DFT results

MgTe2 [Pnnm] | HSE | calculated direct band gap 1.41 eV